First-principles data

| formula | symmetry | case | method | remark | result |
|---|---|---|---|---|---|
| alpha-quartz SiO2 | P3221 | Al on Si's site next to interstitial Cu, charge -1, spin 1/2, about C2 symmetry, nucleus: O with 2 Si at 1.62 Å, 4.59 Å from the atom with the most spin, mean of 2 alike | PBEsol on HSE06 geometries | this charge is never the stable one | ¹⁷O Fermi contact term -6.12 MHz; ¹⁷O dipolar hyperfine coupling T (A∥ = a_iso + 2T) -1.36 MHz; ¹⁷O nuclear quadrupole coupling e²Qq/h -4.72 MHz; integrated spin magnetization in the atom's Voronoi volume 0.009 electrons |
| sapphire (Al₂O₃) | - | In_Al, charge -1, spin 1/2, about C3 symmetry, nucleus: O with 4 Al at 1.86 to 1.99 Å, 3.12 Å from the atom with the most spin, mean of 3 alike | HSE06 | this charge is never the stable one | ¹⁷O Fermi contact term -28.5 MHz; ¹⁷O dipolar hyperfine coupling T (A∥ = a_iso + 2T) -1.90 MHz; ¹⁷O nuclear quadrupole coupling e²Qq/h 2.25 MHz; quadrupole asymmetry parameter 0.39; integrated spin magnetization in the atom's Voronoi volume 0.028 electrons; s-projected spin magnetization within the atom's PAW sphere 0.003 electrons |
| monoclinic HfO2 | P21/c | interstitial O next to interstitial O, charge -1, spin 1/2, about C1 symmetry, nucleus: O with 3 Hf at 2.04 to 2.11 Å, 2.52 Å from the atom with the most spin | PBEsol on HSE06 geometries | this charge is never the stable one | ¹⁷O Fermi contact term -7.50 MHz; ¹⁷O dipolar hyperfine coupling T (A∥ = a_iso + 2T) -6.27 MHz; ¹⁷O nuclear quadrupole coupling e²Qq/h 0.82 MHz; integrated spin magnetization in the atom's Voronoi volume 0.038 electrons |